Computed values

[r2SCAN + Boltzmann transport] one aluminum atom per cell adsorbed on CsCl-type RuAl(110), 101 Å² surface cell (remark: this method missed its lab check on pure metals): 1 - p (0 for a specular surface) = 0.537, thickness-normalized surface resistivity contribution, Δρ·t per surface, thick film, current-direction average = 5.86 μΩ cm nm, excess resistivity × film thickness per surface, thick-film limit, for current flow along [001] = 2.11 μΩ cm nm, excess resistivity × film thickness per surface, thick-film limit, for current flow along [11̄0] = 9.61 μΩ cm nm, diffuse scattering cross section per defect = 12.7 Å², ρt (defective) − ρt (clean), scaled to an areal defect density of 1 nm⁻² = 1.38 μΩ cm nm
[LAK + Boltzmann transport] bcc W(100) with one adsorbed S atom per cell, 161 Å² surface cell (remark: the same calculation in r2SCAN missed its lab check; the bare face reconstructs in this cell): 1 - p (0 for a specular surface) = 0.555, one surface's contribution to (ρ − ρ0)d in a thick film = 12.73 μΩ cm nm, diffuse scattering cross section per defect = 31.2 Å², ρt (defective) − ρt (clean), scaled to an areal defect density of 1 nm⁻² = 7.15 μΩ cm nm
[r2SCAN + Boltzmann transport] face-centered cubic Ir(111) with one adsorbed Si atom in each surface cell, 102 Å² surface cell (remark: this method missed its lab check): 1 - p (0 for a specular surface) = 0.684, one surface's contribution to (ρ − ρ0)d in a thick film = 4.01 μΩ cm nm, diffuse scattering cross section per defect = 18.2 Å², ρt (defective) − ρt (clean), scaled to an areal defect density of 1 nm⁻² = 1.07 μΩ cm nm
[LAK + Boltzmann transport] hcp Ru(0001) after random deposition of 7.9 H atoms per nm² and a subsequent anneal, mean of 2 samples, 101 Å² surface cell (remark: the same calculation in r2SCAN missed its lab check): 1 - p (0 for a specular surface) = 0.277, one surface's contribution to (ρ − ρ0)d in a thick film = 1.98 μΩ cm nm
[r2SCAN + Boltzmann transport] Al-terminated CsCl-type NiAl(100) with 3.8 O atoms per nm², deposited at random and annealed, mean of 2 samples, 131 Å² surface cell (remark: this method missed its lab check on pure metals): 1 - p (0 for a specular surface) = 0.780, one surface's contribution to (ρ − ρ0)d in a thick film = 8.87 μΩ cm nm
[PBEsol + Boltzmann transport] bcc Mo(110) roughened by a half-monolayer strip of its own atoms between two straight steps, steps about 12.9 Å apart, 70 Å² surface cell (remark: the same calculation in r2SCAN missed its lab check): 1 - p (0 for a specular surface) = 0.503, thickness-normalized surface resistivity contribution, Δρ·t per surface, thick film, current-direction average = 5.15 μΩ cm nm, thick-film resistivity increase times thickness per surface for current along [11̄1̄], parallel to the steps = 3.22 μΩ cm nm, thick-film resistivity increase times thickness per surface for current along [11̄2], perpendicular to the steps = 7.10 μΩ cm nm